Computed values

r2SCAN+D3(BJ) predicts that Lu2Si2O7 (space group C2/m) has a frequency of the lowest Γ-point optical mode (negative values denote imaginary frequencies) of 90.70 cm⁻¹, an average ε_∞ of 3.106 and a directionally averaged long-wavelength refractive index of 1.762. In experiments on Lu2Si2O7 (C2/m), the refractive index is 1.74 (Ce-doped). DFT-PBEsol predicts that WNb (space group P42/mmc) has a resistivity ρ at 300 K of 53.6 micro-ohm cm. SCAN+rVV10 predicts that Y₂AlSi₂ (space group Immm, no. 71) (+0.5% (001) biaxial strain) has an average DOS within approximately ±0.2 eV of the Fermi level of 0.458 states/eV per atom. rVV10 gives 2H-tungsten(IV) telluride (+0.8% [0001] uniaxial strain) (remark: without LO-TO splitting) a highest optical phonon frequency at Γ of 230 cm⁻¹. PET-OMAD-S (machine-learned potential) predicts that LaCuGa6 (space group P4/mmm) has a frequency of the lowest Γ-point optical mode (negative values denote imaginary frequencies) of 27.21 cm⁻¹. DFT-HSE06 gives WO₂ (tungsten(IV) oxide) (space group Fm3̄m, no. 225) (-1% (001) biaxial strain) an average DOS within approximately ±0.2 eV of the Fermi level of 0.460 states/eV per atom, a ⟨v_F⟩ of 2.588 10⁵ m/s, a ΔE vs. the undeformed cell of -46.77 meV/atom and a mean biaxial stress (tension positive) of 8.470 GPa. LC-ωPBE gives LiAlC (space group F4̄3m, no. 216) a calculated VBM–CBM gap of 6.06 eV. AM05 predicts that Ti5MoC3N3 (space group P3m1) has an average DOS within approximately ±0.4 eV of the Fermi level of 0.354 states/eV per atom. DFT-PBEsol predicts that TiCo2Pt (space group P4/mmm) (-1.5% biaxial strain in the (001) plane) (remark: doubtful: the cell isn't fully relaxed) has a magnetization M of 0.00 μB/atom. DFT-r2SCAN gives Ag₂ZnCl₄ (space group I4̄2m, no. 121) a B_0 of 12 GPa. PET-OMAD-S (machine-learned potential) predicts that BaSe₃ (barium triselenide) (space group Aea2, no. 41) has a highest Γ-point phonon frequency of the simulation cell of 251.6 cm⁻¹. DFT (LDA) gives CsSrAlI6 (space group P312) a calculated smallest direct gap of 2.291 eV. DFT-PBEsol gives Ba2AuN (space group R3m) a directional harmonic mean hole mass ⟨1/m_h*⟩⁻¹ of 0.923 m₀. DFT-HSE06 predicts that Ag₂ScGaSe₄ (space group I4̄, no. 82) has a calculated smallest direct gap of 2.498 eV. DFT (LDA) predicts that AlB2-type niobium diboride has an average DOS within approximately ±0.4 eV of the Fermi level of 0.329 states/eV per atom. DFT-r2SCAN gives AgCuHfSe₃ (space group Cmcm, no. 63) a calculated smallest direct gap of 0.573 eV. BEEF-vdW gives Nb₄Au (space group Fmmm, no. 69) an average volume per atom of 18.1 A^3/atom. DFT-PBEsol gives K2CdSiTe4 (space group I-42m) (remark: doubtful) a directional harmonic mean hole mass ⟨1/m_h*⟩⁻¹ of 0.649 m₀. optB86b-vdW predicts that Bi4SeTe5 (space group R-3m) (+1.6% uniaxial strain along [1-100]) has a calculated smallest direct gap of 0.257 eV. DFT-PBEsol predicts that MgCdZnSe₃ (space group P6₃mc, no. 186) has a B_0 of 53 GPa. SevenNet-l3i5 (machine-learned potential) gives Sc3In2AlN6 (space group Amm2) (remark: without LO-TO splitting) a highest optical phonon frequency at Γ of 597 cm⁻¹. DFT-PBEsol gives Hf₄InPC₂ (space group P6̄m2, no. 187) a formation energy of -0.97 eV/atom. DFT-PBEsol predicts that Bi₂OS₂ (space group Ibam, no. 72) (remark: without LO-TO splitting) has a highest optical phonon frequency at Γ of 441 cm⁻¹. SOGGA11 gives ordered Sn₀.₂₅Ge₀.₇₅C (space group Amm2, no. 38) an average volume per atom of 13.5 A^3/atom.